DFT results

crystal & symmetry & case & functional & surface energy per unit area [J/m2] \\
\hline
AgCuS (010) & Cmcm & 6.8 Å thick layer & PET-OMAD-S+D3(BJ) (machine-learned potential) & 0.83 \\
BaSrBi (010) & Imm2 & 5.3 Å thick layer & PET-MAD-S 1.6 (machine-learned potential) & 0.36 \\